First-principles data

LC-ωPBE-D3(BJ)/SMD//B3LYP-D4 run on aqueous cleavage of the Hf-N bond of Hf(NH2)3-NHHf(NH2)3 (a cluster model of a nitrogen-rich nitride of Hf) by HF2⁻, with 3 extra explicit water molecules and 1 M etchant, route where the new group first attaches to the metal (remark: this method missed its lab check; the metal has fewer neighbors than in many solids, so may react far more easily than its film; the metal may hold too few waters; ωB97M-V's barriers on metals are below measured ones; forms with a further bridge, which can be much lower, were left out) finished: lg(k/s⁻¹) per bond from Eyring theory at 25 °C and c(etchant) = 1 mol/L = 5.1
DLPNO-CCSD(T)/CBS//B3LYP-D4 plus ωB97M-V/SMD solvation run on aqueous Si–Si hydrolysis of the silicon model cluster Si(SiH3)F2–SiH3, 1 extra explicit H2O, pure water, direct path, no adduct (remark: this method missed its lab check; the change with temperature is unreliable) finished: log₁₀(k_TST/s⁻¹) per bond (pure H₂O, 80 °C) = -6.2, log₁₀(k_TST/s⁻¹) per bond (pure H₂O, 160 °C) = -4.0
ωB97M-V/C-PCM//B3LYP-D4 run on aqueous cleavage of the Si-Ge bond of SiH-Ge at a corner of a ten-atom cage cut from silicon and capped with H, as on a (111) face, with Si elsewhere (a cluster model of SiGe) by water, model with 3 extra explicit waters, reacting associatively in pure water (remark: this method missed its lab check; the change with temperature is unreliable; rough, as its top isn't a saddle; ωB97M-V's barriers for Ge and SiGe are far above those from measured etch rates) finished: log₁₀(k_TST/s⁻¹) per bond (pure H₂O, 80 °C) = -7.9, log₁₀(k_TST/s⁻¹) per bond (pure H₂O, 160 °C) = -5.4
LC-ωPBE-D3(BJ)/SMD//B3LYP-D4 run on breaking of the Si-O bond in a cluster model of SiO2, SiF3-OSi(OH)3, on reaction with HF in the aqueous phase, associative pathway, 2 additional explicit waters, etchant concentration 1 mol/L (remark: this method missed its lab check; the change with temperature is unreliable) finished: lg(k/s⁻¹) per bond from Eyring theory at 80 °C and c(etchant) = 1 mol/L = 4.8